Crystal & Space group & Functional & Remark & ΔH$_{mix}$ relative to RbH (Fm-3m) and CsH (Fm-3m) [meV atom⁻¹] \\
\hline
Cs3RbH4 & Pm-3m & SCAN & doubtful: it includes the strain energy of another functional's geometry & 9.379 \\
RbCsH$_{2}$ & P4/mmm, No. 123 & DFT-PBE & doubtful: it includes the strain energy of another functional's geometry & 10.66 \\